Formula, Symmetry, Theory, Remark, Result
orthorhombic Am3AsSe2, Immm, r²SCAN+rVV10, -, mean atomic volume 27 Å3/atom
cubic Ba2TiIrO6 (barium titanium iridium oxide), Fm-3m, r2SCAN, -, m(Ti) -0.05 μB; m(Ir) 0.44 μB; m(O) 0.08 μB
tetragonal BaPtZnGe2 (barium platinum zinc germanide), I-4m2, r2SCAN, -, (ρλ)_max (worst transport axis) 21.1 ×10⁻¹⁶ Ω m²
hexagonal intermetallic La3PtCu2In3, P-62m, r2SCAN, -, Re(ε) at 633 nm 2.5; ε2 at 633 nm 22
(NH4)4P2O7, C2/c, r²SCAN+rVV10, -, "bandgap pressure coefficient αP 106 meV/GPa; calculated ∂Eg/∂(ln V) -4.40 eV; calculated direct band gap deformation potential ∂Eg,dir/∂ln V -5.14 eV; hydrostatic bulk modulus 41.5 GPa"
triclinic Cd(H2PO3)2·H2O, P-1, r²SCAN+rVV10, -, CBM effective mass 1.50 m0
orthorhombic intermetallic Y2MgNi2, Immm, r2SCAN, -, Y 4d partial density of states at the Fermi level per eV per Y atom 0.82; Ni 3d partial density of states at the Fermi level per eV per Ni atom 0.42
Mn2PdO6, C2/m, r²SCAN+U+rVV10, -, EFG tensor eigenvalue Vzz for Mn 2.25 ×10²¹ V/m²; ηQ(Mn) 0.17; magnitude of e²qQ/h at the Mn site 17.9 MHz; highest ν_NQR(Mn) 5.35 MHz
tetragonal intermetallic HfTi2Bi, P4/mmm, r2SCAN, -, reflectivity (450 nm) 49 %; reflectivity (550 nm) 52 %; reflectivity (633 nm) 55 %; reflectivity (650 nm) 55 %
monoclinic Ca2ZnFeSi4O12, C2, r²SCAN+U, -, energy above the convex hull 6 meV atom⁻¹; calculated density 3.75 g cm⁻³
PaHIBr, R3m, r²SCAN+rVV10, -, absorptive part of the interband relative permittivity at 0.5 eV 9.2; absorptive part of the interband relative permittivity at 0.75 eV 8.3; absorptive part of the interband relative permittivity at 1 eV 14; absorptive part of the interband relative permittivity at 1.25 eV 6.2; absorptive part of the interband relative permittivity at 1.5 eV 1.7; absorptive part of the interband relative permittivity at 2 eV 1.1
Hf2Mn3Ni, R-3m, r2SCAN, "metallic, and in good metals electrons carry most of the heat", bulk-to-shear modulus ratio 1.23; longitudinal sound velocity 4.77 km/s; sound velocity vT (shear mode) 2.98 km/s; mean acoustic wave velocity 3.29 km/s; θD 393 K; minimum lattice thermal conductivity 0.96 W/m-K